DFT results

When NiPtAl (I4mm) is calculated with PW91, the near-Fermi-level density of states (DOS, window half-width ≈ 0.2 eV) is 0.447 states/eV per atom and the mean Fermi velocity ⟨vF⟩ is 5.209 10⁵ m/s.

When cubic Laves phase lanthanum dialuminide is calculated with PBE, the near-Fermi-level density of states (DOS, window half-width ≈ 0.2 eV) is 0.632 states/eV per atom.

We ran revPBE on B2 ScAg and found that its near-Fermi-level density of states (DOS, window half-width ≈ 0.2 eV) is 0.851 states/eV per atom, its mean Fermi velocity ⟨vF⟩ is 4.366 10⁵ m/s, its ħω_p (directional average) is 4.979 eV and its bulk resistivity × MFP, directional mean is 10.35 10⁻¹⁶ Ω m².

We ran PBE on Ti₃Ta₃Al₂ (R32) (on the lattice of Ti3W3Al2) and found that its near-Fermi-level density of states (DOS, window half-width ≈ 0.2 eV) is 1.281 states/eV per atom.

When Zr₃Si (Pm3̄m) (on the lattice of Zr3Al) is calculated with LDA (VWN), the near-Fermi-level density of states (DOS, window half-width ≈ 0.2 eV) is 1.064 states/eV per atom and the mean Fermi velocity ⟨vF⟩ is 3.383 10⁵ m/s.

We ran PBE on tetragonal lanthanum dicarbide (at 8 GPa) and found that its near-Fermi-level density of states (DOS, window half-width ≈ 0.2 eV) is 0.315 states/eV per atom and its mean Fermi velocity ⟨vF⟩ is 7.607 10⁵ m/s.

When YGa2 (P6/mmm) is calculated with rSCAN, the near-Fermi-level density of states (DOS, window half-width ≈ 0.2 eV) is 0.360 states/eV per atom and the mean Fermi velocity ⟨vF⟩ is 6.851 10⁵ m/s.

We ran LDA (VWN) on rock-salt YS (Fm-3m) (+0.8% biaxial strain in the (001) plane) and found that its near-Fermi-level density of states (DOS, window half-width ≈ 0.2 eV) is 0.445 states/eV per atom and its mean Fermi velocity ⟨vF⟩ is 8.869 10⁵ m/s.